Calculated properties

Calculations on the (100) surface of Mg2SnSiN4 [I-4] (4.7 Å film) with PBE yield a mean nearest-neighbor separation of 1.904 Å, a slab thickness between the outermost nuclei of 2.550 Å and a shortest interatomic distance of 1.751 Å. With PBEsol, we obtain for the (010) surface of HfTiSi2 [P21/m] (5.5 Å film) a mean nearest-neighbor separation of 2.479 Å, a slab thickness between the outermost nuclei of 3.924 Å and a shortest interatomic distance of 2.376 Å.